Compound & Case & Functional & Remark & Energy of the heaped or upright form less the flat-lying form [eV] \\
\hline
Pt_4 on clean AlN(10-10) & unreacted with the surface & HSE06+D3(BJ)//r2SCAN+rVV10 & the same calculation in r2SCAN+rVV10 missed its lab check; a larger cell may hold a lower, longer shape & 0.24 \\
tantalum cluster (n = 3) on a bare monoclinic-phase HfO$_{2}$(-111) substrate & unreacted with the surface & DFT-PBEsol & the same calculation in r2SCAN+rVV10 missed its lab check & 2.47 \\
W_6 on clean MgO(100) & unreacted with the surface & rev-vdW-DF2 & the same calculation in r2SCAN+rVV10 missed its lab check; the flat form isn't level & -2.38 \\
Mo_6 cluster adsorbed on bare tetragonal W$_{2}$N(001) adopting the β-Mo$_{2}$N structure & unreacted with the surface & r2SCAN+rVV10 & this method missed its lab check; rests on an intact structure that is metastable against reacting with the surface; the slab's magnetism may be an artefact; the surface is metastable, as it has a lower form & 0.28 \\
adsorbed rhenium cluster of 2 atoms on clean α-Al$_{2}$O$_{3}$(0001) & unreacted with the surface & r2SCAN+rVV10 & this method missed its lab check; the flat form isn't level & 0.78 \\
3-atom Mo cluster on α-SiO$_{2}$(101) (cristobalite) with a surface F density of 4.9 nm⁻² & unreacted with the surface & rev-vdW-DF2 & the same calculation in r2SCAN+rVV10 missed its lab check; rests on an intact structure that is metastable against reacting with the surface; the program warned about an electronic state; the flat form isn't level & 0.79 \\
a 4-atom Pd cluster on Cu(111) & unreacted with the surface & r2SCAN+rVV10 & this method missed its lab check; a larger cell may hold a lower, longer shape & 1.54 \\
Al5 cluster on Ru(0001) & unreacted with the surface & RPBE & the same calculation in r2SCAN+rVV10 missed its lab check & 1.58 \\
cluster of 3 Cu atoms on a MoTe$_{2}$ monolayer & unreacted with the surface & rev-vdW-DF2 & the same calculation in r2SCAN+rVV10 missed its lab check & -0.28 \\
cluster of 4 W atoms on a MoS$_{2}$ monolayer & unreacted with the surface & r2SCAN+rVV10 & this method missed its lab check; rests on an intact structure that is metastable against reacting with the surface; the flat form isn't level & -1.21 \\
Cu_6 on clean RuAl(110) & unreacted with the surface & DFT-PBEsol & the same calculation in r2SCAN+rVV10 missed its lab check & 0.73 \\
Cu6 cluster on Ir(111) & unreacted with the surface & DFT-PBEsol & the same calculation in r2SCAN+rVV10 missed its lab check & 0.80 \\
cluster of 5 In atoms on a WSe$_{2}$ monolayer & unreacted with the surface & rev-vdW-DF2 & the same calculation in r2SCAN+rVV10 missed its lab check; a larger cell may hold a lower, longer shape & 0.03 \\
graphene with an adsorbed Ir_6 cluster & unreacted with the surface & DFT-PBEsol & the same calculation in r2SCAN+rVV10 missed its lab check; the program warned about an electronic state & -1.22 \\
a 2-atom Mo cluster on bare Si0.5Ge0.5(100), with buckled dimers (p(2×2)) & unreacted with the surface & r2SCAN+rVV10 & this method missed its lab check; an atom lies within the surface; may include a change of the surface itself; rests on an intact structure that is metastable against reacting with the surface & 1.06 \\
W_4 on clean TaC(100) & unreacted with the surface & RPBE & the same calculation in r2SCAN+rVV10 missed its lab check & 2.38 \\